Crystal  Case  Functional  ΔE_vac vs. the unmodified surface (referenced to the potential deep in the slab) [eV]
hydroxylated bixbyite Y2O3(111) surface bearing 3.1 bridging OH/nm², after 2.1 OH/nm² were substituted by Cl  surface unit cell of 1.94 nm²  rev-vdW-DF2//r²SCAN+rVV10  1.24